Calculated properties

When the (11-20) surface of Ca3SeC3 (P-6m2) (4.0 Å film) is calculated with r2SCAN, the ionization potential (IP) is 3.08 eV. When the (100) surface plane of tetragonal Li<sub>2</sub>CN<sub>2</sub> (I4/mmm, No. 139) (7.3 Å thick film) is calculated with LAK, the ionization potential (IP) is 5.15 eV. When the (100) surface plane of tetragonal magnesium cadmium mercury selenide (MgCd<sub>2</sub>Hg<sub>2</sub>Se<sub>5</sub>) (I-4m2, No. 119) (8.6 Å thick film) is calculated with rSCAN, the ionization potential (IP) is 5.84 eV. We ran HSE06 on the (11-20) surface plane of rhombohedral indium bismuth telluride (InBiTe<sub>2</sub>) (R3m, No. 160) (6.6 Å thick film) and found that its ionization potential (IP) is 4.67 eV.